hydroxylated α-cristobalite SiO2(101) (single silanols, 4.9 OH/nm²), reaction O-Si(NMe2)3* + H2O → O-Si(NMe2)2(OH)* + HNMe2 (co-reactant's ligand exchange; following O-H* + Si(NMe2)4 → O-Si(NMe2)3* + HNMe2; the grafted Si is bonded to one O of the surface), cell area 1.63 nm²
functional: HSE06-D3(BJ)//r²SCAN+rVV10 with a CCSD(T) cluster correction
remark: r2SCAN+rVV10 missed its lab check on barriers
activation barrier (from the adsorbed state): 1.33 eV
transition-state energy (relative to the separated reactants): 0.66 eV
reverse barrier (from the adsorbed products): 1.47 eV